DFT results

With HSE06, we obtain for Sn on Al's site in α-Al2O3 (R-3c) (charge 0, spin 1/2, about C3 symmetry, nucleus: Al with 6 O at 1.85 to 2.01 Å, 4.94 Å from the atom with the most spin, mean of 3 alike) (remark: this charge is never the stable one; the isotropic part lacks core polarization) an isotropic ²⁷Al hyperfine coupling a of 3.80 MHz and an axial ²⁷Al hyperfine coupling b (A∥ = a + 2b) of 0.23 MHz.
Calculations on a complex of the N vacancy and N-site C in wurtzite AlN (P6₃mc, hexagonal) (charge +1, spin 1/2, about Cs symmetry, nucleus: Al with 4 N at 1.89 Å, 3.13 Å from the atom with the most spin) with PBEsol on HSE06 geometries (remark: the isotropic part lacks core polarization) yield an isotropic ²⁷Al hyperfine coupling a of 9.84 MHz and an axial ²⁷Al hyperfine coupling b (A∥ = a + 2b) of 0.42 MHz.